Calculated properties

Crystal & Case & Method & Remark & Total spin moment in charge state +1 [μ_B] & Largest Hirshfeld atomic magnetic moment, on C, in charge state +1 [μ_B] \\
\hline
Al on Si's site with added H near the interface of nitrided SiO2 on the polar faces of 4H-SiC & 5.8 Å into the 4H-SiC from interface 1, the Si face, (0001), of 4H-SiC against nitrided SiO2 & HSE06 & one site in one model & 1 & 0.27 \\